First-principles data

We ran r²SCAN with HSE06 band edges on a zinc vacancy in barium zinc pyrophosphate (space group P$\bar{1}$) (optimal growth conditions for forming the defect) and found that its formation energy with Fermi level in mid gap is 0.48 eV.
We ran r2SCAN on Sr$_{3}$NaSbO$_{6}$(11$\bar{2}$0) (space group R$\bar{3}$c) (terminated by 2 Sr, with 2 O beneath) and found that its filled surface states above valence top is 0.17 eV, its empty surface states below conduction bottom is 0.57 eV and its tensile surface stress averaged over directions is 0.7 N/m.
When interstitial oxygen in Bi$_{6}$TeO$_{12}$ (space group R$\bar{3}$) (optimal growth conditions for forming the defect) is calculated with r²SCAN+rVV10 with HSE06 band edges (remark: further charges may be stable), the formation energy with Fermi level at valence band top (charge +2) is 1.04 eV, the formation energy with Fermi level at valence band top (charge +1) is 1.70 eV, the formation energy with Fermi level at valence band top (charge 0) is 1.88 eV and the formation energy with Fermi level at valence band top (charge -2) is 3.89 eV.
When interstitial H in orthorhombic Ba2SiO4 (space group Pnma) is calculated with r²SCAN with HSE06 band edges, the transition level above valence band (+1/-1) is 4.24 eV and the transition level below conduction band (+1/-1) is 2.18 eV.
When ThSiTe(116) (space group I4/mmm) (Te-terminated, with Th beneath) is calculated with r²SCAN+rVV10, the surface energy is 0.94 J/m2.
When a lanthanum dopant on a barium site in melilite-type ZnBa$_{2}$Ge$_{2}$O$_{7}$ is calculated with r²SCAN with HSE06 band edges (remark: further charges may be stable), the transition level above valence band (+1/-1) is 4.26 eV and the transition level below conduction band (+1/-1) is 0.78 eV.
We ran r²SCAN+rVV10 with HSE06 band edges on a silicon dopant on a nitrogen site in C$_{2}$H$_{9}$BKN (space group P2$_{1}$/c) (in equilibrium with the host's decomposition products) and found that its formation energy with Fermi level in mid gap is 1.17 eV.
We ran r2SCAN on IrSb(10$\bar{1}$1) (space group P6$_{3}$/mmc) (Sb-terminated, with Ir beneath) and found that its work function is 4.69 eV.